First-principles data

Calculations on MoCl5 adsorbed on a full inhibitor layer of acetic acid (bound by AcOH + OH* → C2H3O2* + H2O; 4.1 per nm²) on amorphous MoO3 with 4.1 OH per nm² (a model of molybdenum's native oxide) (1.46 nm² cell) with transition-state theory on r2SCAN+rVV10 (remark: not checked against measurements; a structure isn't fully relaxed; one patch of a glass that a learned potential made; the reference layer relaxed to a lower form; with estimated vibrations) yield an activation energy of non-dissociative desorption at 400 °C (Arrhenius) of 0.92 eV, a log10 of the frequency factor for molecular desorption in s⁻¹ at 400 °C of 17.4, a log10[k_des,mol (s⁻¹)] at 250 °C of 8.4, a log10[k_des,mol (s⁻¹)] at 400 °C of 10.5 and a log10[k_des,mol (s⁻¹)] at 550 °C of 11.7. Calculations on the reaction SiMe3(NHSiMe3) → SiMe3* + NHSiMe3* (with one of the surface's OH pulled off it and onto the Si, so that the unit has no bond to the surface; SiMe3(NHSiMe3) = hexamethyldisilazane) on a-HfO2 with an OH site density of 6.7 sites/nm² (in-plane cell area 1.19 nm², pressure of the gas 10 Pa) with transition-state theory on ωB97M-V//r2SCAN+rVV10 (remark: r2SCAN+rVV10 missed its lab check on sticking probabilities; a product has no bond to the surface, and might desorb; one patch of a glass that a learned potential made; the product can fall back, so it assumes a further step that takes 1 s; with estimated vibrations) yield a log₁₀ of the net reaction rate per surface site (s⁻¹) at 150 °C, side reactions ignored of -6.9, a log₁₀ of the net reaction rate per surface site (s⁻¹) at 250 °C, side reactions ignored of -8.7, a log₁₀ of the net reaction rate per surface site (s⁻¹) at 350 °C, side reactions ignored of -10.0 and a log₁₀ of the net reaction rate per surface site (s⁻¹) at 450 °C, side reactions ignored of -10.9. Calculations on the reaction Ru(acac)2* + H2 → RuH(acac)* + Hacac on amorphous WO3 with 4.1 OH per nm² (a model of tungsten's native oxide), carrying the product of O-H* + Ru(acac)3 → O-Ru(acac)2* + Hacac (1.46 nm² cell, gas at 10 Pa) with transition-state theory on optB88-vdW//r2SCAN+rVV10 (remark: not checked against measurements; an approximate top, which may be no true saddle; an unconfirmed saddle; one patch of a glass that a learned potential made; the precursor's own reaction is doubtful; with estimated vibrations) yield a log₁₀ of the net reaction rate per surface site (s⁻¹) at 150 °C, side reactions ignored of -13.6, a log₁₀ of the net reaction rate per surface site (s⁻¹) at 250 °C, side reactions ignored of -10.4, a log₁₀ of the net reaction rate per surface site (s⁻¹) at 350 °C, side reactions ignored of -8.2 and a log₁₀ of the net reaction rate per surface site (s⁻¹) at 450 °C, side reactions ignored of -6.6. With ωB97M-V//r2SCAN+rVV10, we obtain for the reaction O-H* + MoO2Cl2 → O-MoO2Cl* + HCl at a full inhibitor layer of benzoic acid (bound by PhCOOH + OH* → C7H5O2* + H2O; 3.4 per nm²), less one molecule per cell, on a-SiO2 with an OH site density of 4.1 sites/nm² (lateral cell area: 1.45 nm²) (remark: not checked against measurements; one patch of a glass that a learned potential made; the slab has a lower form) an apparent barrier (transition state vs. separated reactants) of 0.05 eV, a transition-state energy relative to the adsorbed state of 1.02 eV, a ΔE, separated reactants → adsorbed products of -0.12 eV and an E(separated products) − E(separated reactants) of -0.04 eV. With optB88-vdW//r2SCAN+rVV10, we obtain for Si3H8 adsorbed on bare (100)-oriented Si0.5Ge0.5 surface reconstructed into a p(2×2) pattern of tilted dimers (lateral cell area: 1.22 nm²) (remark: not checked against measurements; one random arrangement of the alloy) a molecular adsorption energy (negative if bound) of -0.84 eV. Calculations on the reaction Ru(acac)2(CO)2 → C12H13O6Ru* + H* (by C-H scission; Ru(acac)2(CO)2 = bis(acetylacetonato)dicarbonylruthenium) on bare Cu(111) (1.48 nm² cell) with optB88-vdW//r2SCAN+rVV10 (remark: not checked against measurements) yield an energy change from isolated reactants to adsorbed products, surface annealed of -0.47 eV. Calculations on tris(acetylacetonato)ruthenium adsorbed on bare C54-TiSi2(001) (1.57 nm² cell, gas at 10 Pa) with transition-state theory on r2SCAN+rVV10 (remark: not checked against measurements; crowded by its periodic images; the adsorbed molecule has a nearly broken bond; the slab has a lower form) yield a log10(θ) at adsorption-desorption equilibrium for the intact molecule, 250 °C, reactions ignored of 0.0. With optB88-vdW//r2SCAN+rVV10, we obtain for the reaction HfCl4 → HfCl3* + Cl* at a full inhibitor layer of aniline (bound by aniline → C6H6N* + H*; 3.6 per nm²) on CoSi2(111) (bare, Si-Co-Si termination) (lateral cell area: 1.10 nm²) (remark: not checked against measurements) a ΔE, separated reactants → adsorbed products of -0.01 eV. Calculations on the reaction O-H* + MoO2Cl2 → O-MoO2Cl* + HCl at a full inhibitor layer of pinacolborane (bound by HBpin + H* → BC6H12O2* + H2; 2.7 per nm²), less one molecule per cell, on a-Al2O3 with an OH site density of 7.2 sites/nm² (lateral cell area: 1.11 nm²) with rev-vdW-DF2//r2SCAN+rVV10 (remark: not checked against measurements; one patch of a glass that a learned potential made; other bonds change too; the slab has a lower form) yield a ΔE, separated reactants → adsorbed products of -1.35 eV and an E(separated products) − E(separated reactants) of -0.62 eV. With transition-state theory on optB88-vdW//r2SCAN+rVV10, we obtain for pentakis(dimethylamido)tantalum adsorbed on a full inhibitor layer of aniline (bound by aniline → C6H6N* + ½ H2; 3.9 per nm²), less one molecule per cell, on distorted cubic TaN(100), bare (lateral cell area: 1.54 nm²) (remark: not checked against measurements; its electronic state is in doubt; the ideal slab's distortion is peculiar to this cell; with estimated vibrations) an activation energy of non-dissociative desorption at 250 °C (Arrhenius) of 1.18 eV, a log10[k_des,mol (s⁻¹)] at 150 °C of 5.6, a log10[k_des,mol (s⁻¹)] at 250 °C of 8.3 and a log10[k_des,mol (s⁻¹)] at 350 °C of 10.1. With transition-state theory on HSE06-D3(BJ)//r2SCAN+rVV10, we obtain for the reaction Ru(PhEt)* + H2 → Ru(PhEt)(H2) (which leaves the surface, with the co-reactant's H-H bond parted) on amorphous Si3N4 with 4.3 NH2 and 4.3 NH per nm², carrying the product of Ru(PhEt)(Et-chd) → Ru(PhEt)* + Et-chd (1.16 nm² cell, gas at 10 Pa) (remark: not checked against measurements; a higher saddle may lie on the way; a lower path may exist; a spin crossing wasn't calculated; a structure isn't fully relaxed; an upper limit; includes a rearrangement of the surface; its edge-sharing tetrahedra may be unusually reactive; its electronic state is in doubt; one patch of a glass that a learned potential made; the final products' energy is unknown; the precursor's own reaction is doubtful; the reference surface relaxed to a lower form; the slab has a lower form; the surface rearranged as it relaxed) a log₁₀ of the net reaction rate per surface site (s⁻¹) at 150 °C, side reactions ignored of -1.5, a log₁₀ of the net reaction rate per surface site (s⁻¹) at 250 °C, side reactions ignored of -0.6, a log₁₀ of the net reaction rate per surface site (s⁻¹) at 350 °C, side reactions ignored of 0.0 and a log₁₀ of the net reaction rate per surface site (s⁻¹) at 450 °C, side reactions ignored of 0.5. With transition-state theory on optB88-vdW//r2SCAN+rVV10, we obtain for the reaction RuCp2 → Ru(C5H5)* + C5H5* (RuCp2 = bis(cyclopentadienyl)ruthenium) on H-terminated Ru(0001) with one H atom in every fcc hollow (in-plane cell area 1.01 nm², pressure of the gas 10 Pa) (remark: r2SCAN+rVV10 missed its lab check on sticking probabilities; another reaction may be faster; the saddle covers only part of the step; the saddle may be that of another motion; with estimated vibrations) a log10 of the first-order rate constant for reaction of the adsorbed species, in s⁻¹, at 250 °C of -5.8. Calculations on the reaction [C2H5O]* + Hf(NMe2)4 → NMe2* + [C2H5O]Hf(NMe2)3 (Hf(NMe2)4 = tetrakis(dimethylamido)hafnium) at a full inhibitor layer of ethanol (bound by EtOH + OH* → C2H5O* + H2O; 5.7 per nm²), less one molecule per cell, on model of the native oxide film on cobalt, wurtzite CoO(0001) with bridging OH at a surface density of 5.7 nm⁻² (lateral cell area: 1.40 nm²) with r2SCAN+rVV10 (remark: not checked against measurements; from a constrained structure, not a true saddle) yield an apparent barrier (transition state vs. separated reactants) of 0.08 eV and a transition-state energy relative to the adsorbed state of 0.74 eV. With ωB97M-V//r2SCAN+rVV10, we obtain for the reaction Ru(cymene)(chd·H)* + H2 → Ru(chd·H)(H2)* + cymene (with further changes of bonds) on Si(100)-(2×1), with one H on each dimer atom, carrying the product of Si-H* + Ru(cymene)(chd) → Si-Ru(cymene)(chd·H)* (lateral cell area: 1.18 nm²) (remark: not checked against measurements; a lower path may exist; the precursor's own reaction is doubtful) a transition-state energy relative to the adsorbed state of 1.38 eV and an apparent barrier (transition state vs. separated reactants) of 1.29 eV. With rev-vdW-DF2//r2SCAN+rVV10, we obtain for the reaction SiMe2(tBu)(NMe2) → C8H20NSi* + H* (by C-H scission; SiMe2(tBu)(NMe2) = (tert-butyl)(dimethylamino)dimethylsilane) on clean W(110) (lateral cell area: 1.13 nm²) (remark: r2SCAN+rVV10 missed its lab check on barriers) a transition-state energy relative to the adsorbed state of 0.36 eV and an apparent barrier (transition state vs. separated reactants) of -0.59 eV. Calculations on the reaction MoCl5 → MoCl4* + Cl* at a full inhibitor layer of acetone (bound by acetone → C3H5O* + ½ H2; 3.4 per nm²) on clean TiN (100) facet (in-plane cell area 1.78 nm², pressure of the gas 10 Pa) with transition-state theory on r2SCAN+rVV10 (remark: not checked against measurements; from a constrained structure, not a true saddle; with estimated vibrations) yield a log₁₀ of the net reaction rate per surface site (s⁻¹) at 250 °C, side reactions ignored of 4.1, a log₁₀ of the net reaction rate per surface site (s⁻¹) at 400 °C, side reactions ignored of 4.1 and a log₁₀ of the net reaction rate per surface site (s⁻¹) at 550 °C, side reactions ignored of 3.9. Calculations on the reaction Mo(PhEt)2 → Mo(PhEt)* + PhEt (Mo(PhEt)2 = bis(ethylbenzene)molybdenum) on 4H-SiC(0001), with one OH on each top Si atom (0.98 nm² cell, gas at 10 Pa) with transition-state theory on HSE06-D3(BJ)//r2SCAN+rVV10 (remark: r2SCAN+rVV10 missed its lab check on sticking probabilities; a lower path may exist; crowded by its periodic images; on the hexagonally stacked one of this polytype's two terraces; the path was followed in a higher electronic state; the saddle covers only part of the step; the saddle may be that of another motion) yield a log10 of the reaction probability per surface collision at 250 °C of -19.2. Calculations on the reaction Ge-H* + MoOCl4 → Ge-Cl* + MoHOCl3 on Ge(100)-(2×1) with two H per dimer, one on each dimer atom (lateral cell area: 1.28 nm²) with HSE06-D3(BJ)//r2SCAN+rVV10 (remark: r2SCAN+rVV10 missed its lab check on barriers) yield an apparent barrier (transition state vs. separated reactants) of -0.28 eV. With transition-state theory on rev-vdW-DF2//r2SCAN+rVV10, we obtain for the reaction RuCpEt(CO)2 → Ru(C5H5)(CO)2* + Et* (RuCpEt(CO)2 = dicarbonyl(cyclopentadienyl)(ethyl)ruthenium) on clean Co(0001) (in-plane cell area 0.84 nm², pressure of the gas 10 Pa) (remark: this method missed its lab check on sticking probabilities; a lower path may exist; a structure isn't fully relaxed; with estimated vibrations) a log₁₀ of the net reaction rate per surface site (s⁻¹) at 150 °C, side reactions ignored of 4.2, a log₁₀ of the net reaction rate per surface site (s⁻¹) at 250 °C, side reactions ignored of 4.2, a log₁₀ of the net reaction rate per surface site (s⁻¹) at 350 °C, side reactions ignored of 4.1 and a log₁₀ of the net reaction rate per surface site (s⁻¹) at 450 °C, side reactions ignored of 4.0. Calculations on the reaction [C4H9S]* + Al(iBu)3 → iBu* + [C4H9S]Al(iBu)2 (Al(iBu)3 = triisobutylaluminium) at a full inhibitor layer of butanethiol (bound by BuSH → C4H9S* + ½ H2; 5.9 per nm²) on bare Mo(110) (1.54 nm² cell, gas at 10 Pa) with transition-state theory on r2SCAN+rVV10 (remark: not checked against measurements; an inhibitor lifts off the surface, over an unknown barrier; from a constrained structure, not a true saddle; with estimated vibrations) yield a log10 of the pre-exponential factor for the reaction from the adsorbed state in s⁻¹ at 250 °C of 11.9 and a log10 of the first-order rate constant for reaction of the adsorbed species, in s⁻¹, at 250 °C of -49.8.